Simulation summary

According to TASK, P_C–H complex near the SiO2/4H-SiC(11-20) interface (d = 2.1 Å into 4H-SiC from interface 1) (remark: one site in one model; a metastable level in HSE06; the same calculation in HSE06 missed its lab check) has an Et − Ev (-1/-2), 4H-SiC of 2.54 eV.